## CaMg2S3 (space group Immm), neutral Cu interstitial, 30-atom cell
LDA results
calculated widest gap in the density of states around E$_F$: 2.665 eV
calculated E$_{LUMO}$ − E$_{HOMO}$: 0.000 eV

## (010) AgHg$_2$InS$_4$ surface (space group Cm), 10.3 Å film
HSE06 results
calculated energy band gap: 1.76 eV

## As$_2$Bi$_2$CaO$_{12}$Pb (space group C2)
LDA results
remark: doubtful: it includes the strain energy of another functional's geometry
formation energy referenced to the P312 phases of CaBiAsO$_6$ and PbBiAsO$_6$: 6.152 meV/atom

## CoMo$_6$Ti (space group C2/m), neutral Mo vacancy defect (VMo) (next to 1 Co, 10 Mo and 3 Ti), 24-atom cell
HSE06 results
electronic density of states near the Fermi level (within about 0.4 eV): 0.639 states/eV per atom
spin polarisation near the Fermi level: 9.35 %
net spin magnetic moment per cell: 6.788 Bohr magnetons
largest single-site spin moment (m$_{max}$): 2.118 Bohr magnetons